At the LDA level, Ge-doped BaTiO$_3$ perovskite (1 Ge replacing Ti per 8 f.u.) (stress-free, space group R3m, pseudocubic axes a ≤ b ≤ c) (remark: not checked against measurements; the cell is polar, so this may be a frozen ferroelectric's response; includes local shifts around the defects) shows a polarization estimated from nominal ionic charges of 11.5 μC/cm2.
According to r²SCAN with HSE06 band edges, a Ca$_\text{Si}$ center in 3C-silicon carbide (remark: such peaks were too low in GaN) has a peak emission energy E$_{em}$ for electron capture at charge +1 (if radiative) of 0.86 eV.
According to r²SCAN+rVV10, the reaction Ru(tmm)(CO)3 → Ru(tmm)(CO)3* (between the inhibitors; Ru(tmm)(CO)3 = tricarbonyl(trimethylenemethane)ruthenium) at a full inhibitor layer of isopropanol (bound by iPrOH → C3H7O* + ½ H2; 3.8 per nm²) on bare Ru(0001) (1.57 nm² cell) (remark: not checked against measurements; the top may be a constrained point on the way into the layer) has an E$_{TS}$ relative to the separated reactants of 0.53 eV and a barrier height measured from the adsorbed state of 1.03 eV.
At the r²SCAN+rVV10 level, the reaction Zr(CH3)2* + F* + Al(CH3)3(g) → Zr(CH3)3* + AlF(CH3)2(g) at a top Zr atom (originally bonded to 6 F) on beta-ZrF$_4$ (100) (1.54 nm² cell) (remark: not checked against measurements) shows a ligand-uptake reaction energy of 0.96 eV.
At the harmonic free energies on RPBE//rev-vdW-DF2 level, a layer of surface-bound F atoms on (021)-oriented ZrSi$_2$ with silicon termination (unit cell with c < a < b) (0.92 nm² cell) (remark: not checked against measurements; rough, and ignores reactions; a lower bound, as no denser layer was counted) shows an equilibrium coverage at 200 °C and 10 Pa F$_2$ of 18.6 per nm², an equilibrium coverage at 300 °C and 10 Pa F$_2$ of 18.6 per nm² and an equilibrium coverage at 400 °C and 10 Pa F$_2$ of 18.6 per nm².
At the r²SCAN on r²SCAN+rVV10 geometries level, a surface Mo atom (bonded to 2 O and 10 Mo, and to Cl of the adsorbate; 1.1 Å below the adsorbate-free surface's top heavy atom) beside reacted Si(nPr)Cl3 (split into C3H7Cl2Si (on O) and Cl (on Mo)) on Mo(110) slab with a p(2×1) array of O adatoms in threefold-coordinated hollows (½ monolayer) (coverage 0.89 per nm²) (remark: other products may be lower) shows a Bader charge on Mo in the ground state of 0.60 e and a final-state partial charge on Mo from Bader analysis, including the charge of the core hole of 0.17 e.
According to PBEsol ΔSCF on HSE06 geometries, an O atom (bonded to 2 Si at 1.62 to 1.82 Å and 1 La at 2.48 Å; 0.4 Å into the amorphous SiO2 from the SiO2/HfO2 interface nearest the channel's lower face) in a stack of Si(001)-supported HfO$_2$/SiO$_2$ containing La dopants (remark: atoms' shifts narrowly missed their lab check; one small model of the interface) has a ΔBE(O 1s) vs. the interior mean of the a-SiO$_2$ on the channel's top surface of -0.62 eV, an initial-state O 1s CLS vs. the mean line inside a-SiO$_2$ on the upper channel face of -0.24 eV and a screening term in ΔE$_B$(O 1s), with zero at the interior mean of the a-SiO$_2$ film on the top surface of the channel of -0.38 eV.
According to LDA on r²SCAN+rVV10 geometries, a slab model of the orthorhombic Pca21 Hf$_{0.5}$Zr$_{0.5}$O$_2$ (001) surface (free-standing, 2 cation layers) (polar axis c, Hf and Zr in alternate planes, with 2 H2O taken up on each face per 26 Å² cell) (remark: the same calculation in r2SCAN+rVV10 missed its lab check; includes the effect of the field from its faces' net charge; it may have no barrier to the lower form; rough, as the bare film leaves this phase; only metastable) has an E$_{ads}$ per H$_2$O on the clean slab (negative if exothermic) of -1.712 eV.